{"compound": "Ba₄AgCu₂FeO₈", "space_group": "P4₂/mmc", "method": "a study of an altermagnet's splitting in HSE06 (with r2SCAN+U's k-mesh correction)", "remark": "from a coarse k-mesh", "HSE06 mean altermagnetic band splitting [eV]": 0.039}
{"compound": "ordered CsIn₀.₅Al₀.₅H₃", "space_group": "Fm3̄m", "method": "HSE06", "calculated E_gap [eV]": 1.12}
{"compound": "Cr2Ru2C", "space_group": "P-3m1", "method": "PBE", "atomic volume [A^3/atom]": 11.4}
{"compound": "Mn₅GeTe₃", "space_group": "P4/nmm", "method": "r2SCAN+rVV10", "site magnetic moment (max.) [Bohr magnetons]": 4.15, "volume magnetization μ0M [T]": 0.00, "energy gain of the FM state over the most stable alternative spin configuration [meV per magnetic atom]": -350}